First-principles data

When a (001)-oriented surface of Cu₂HfSSe₂ [C2/m] (film thickness 19.9 Å) is calculated with HSE06, the calculated direct band gap is 1.450 eV.
When Ru₃CuAl₆ [Amm2] is calculated with HSE06 (remark: doubtful: it includes the strain energy of another functional's geometry), the ΔH_f is -0.70 eV per atom.
We ran PBEsol on Mg₄Co₃RhSi₂ [Amm2] and found that its ΔH_f is -0.34 eV per atom.
We ran HSE06 on a (100)-oriented surface of Mg₂Pd₅Al [Pbam] (film thickness 13.5 Å) and found that its calculated band gap E_g is 0.00 eV.
When Ir₄Co₆NiPtAl₄ [Fmmm] is calculated with HSE06, the N(E) within ~0.4 eV of E_F is 0.250 states/eV per atom, the spin polarization near E_F is -26.51 % and the maximum site-projected spin moment is 2.079 μ_B.
We ran HSE06 on a (100)-oriented surface of HfCoGe [Pnma] (film thickness 12.8 Å) and found that its N(E) within ~0.2 eV of E_F is 0.440 states/eV per atom.
When the (110) surface of Ta4W4Mo3 [C2/m] (8.9 Å film) is calculated with HSE06, the calculated band gap E_g is 0.00 eV.
When F substituting for O (site 2 of 2) in a sheet of MoO2Cl2 (1 in 8) is calculated with r2SCAN+rVV10 (remark: doubtful: the result may have an error that comes from the set-up or the analysis), the maximum site-projected spin moment is 0.235 μ_B.
When Ba₂CuZn [Amm2] is calculated with PBEsol, the transverse elastic wave velocity in the polycrystal is 1.186 km/s and the Debye temperature from elastic constants is 124.6 K.
When vanadium incorporated on the strontium sublattice in SrWO₄ [C2/c] (1 out of 4) is calculated with optPBE-vdW (remark: doubtful: it includes the strain energy of another functional's geometry), the ΔE_sub is 5.33 eV.
We ran PBEsol+D3(BJ) on HgTeCl [P-1] (remark: doubtful: it includes the strain energy of another functional's geometry) and found that its ΔH_f is -0.39 eV per atom.
We ran r2SCAN+rVV10 on Mn substituting for Cr in CrNi6Sn [P4/mmm] (1 in 4) (remark: doubtful: the cells may be in different spin or electronic states, so their differences needn't come from the stated change) and found that its N(E) within ~0.4 eV of E_F is 0.883 states/eV per atom, its spin polarization near E_F is 7.52 % and its net spin magnetization integrated over the cell is 18.58 μ_B.